Computed values

According to MACE-MPA-0 (machine-learned potential), InSr$_2$NaBr$_6$ (space group R3) has a polycrystalline shear modulus in the Voigt-Reuss-Hill approximation of 5.61 GPa, a VRH Young's modulus of 15.26 GPa, a c$_{11}$ of 26.09 GPa, a c$_{12}$ of 15.60 GPa, a c$_{13}$ of 15.04 GPa and a c$_{33}$ of 20.96 GPa.

According to GAM, Sc2InAl3N6 (space group P-3m1) has an electron effective mass m* of 0.46 m0.